PBEsol gives K3FeF6 (space group Fm-3m) a crystallographic density Dx of 2.811 g/cm^3, an average nearest-neighbor distance of 2.229 Å, an a of 8.787 Å and an avg. NN distance at the Fe site (6 neighbors) of 1.944 Å.
PBE gives orthorhombic GeSbScSe4 (space group Cmme, #67) a crystallographic density Dx of 5.202 g/cm^3, an average nearest-neighbor distance of 2.772 Å, an a of 7.912 Å, a length of lattice vector b of 11.11 Å, a c of 8.068 Å and a mean first-shell distance at the Se site of 2.817 Å.
PBE predicts that cubic ordered Sn0.75Si0.25C (space group P-43m, #215) (biaxial ε∥ = +2.4%, (001) plane) has a crystallographic density Dx of 5.936 g/cm^3, an average nearest-neighbor distance of 2.053 Å, a minimum first-shell distance around Si of 1.959 Å, a longest Si–X distance (X = first-shell neighbor) of 1.959 Å and a strain component in the direction normal to (001) of -2.079 %.
r2SCAN gives cubic Ag3AuMg4 (space group Im-3m, #229) (biaxial ε∥ = -1.5%, (001) plane) (remark: doubtful: the k-mesh, or the interpolation on it, may be too coarse) a crystallographic density Dx of 7.250 g/cm^3, an average nearest-neighbor distance of 2.844 Å, a minimum first-shell distance around Mg of 2.844 Å, a longest Mg–X distance (X = first-shell neighbor) of 2.844 Å and a strain component in the direction normal to (001) of 2.186 %.